Simulation summary

| Compound | Symmetry | Theory | Remark | Lattice constant a [Å] |
|---|---|---|---|---|
| Hf₃SnO₈ | P4̄3m, no. 215 | r²SCAN | doubtful: two programs disagree under PBEsol | 5.081 |